Calculated properties

crystal, symmetry, system, method, result
Al2In3As3Sb2, R3m, -1.5% equibiaxial strain in (10-10), r2SCAN meta-GGA, strain along the (10-10) plane normal 1.123 %
Nb2CaO6, C2/m, -, GW (G0W0 from r2SCAN), calculated minimum direct energy gap 5.700 eV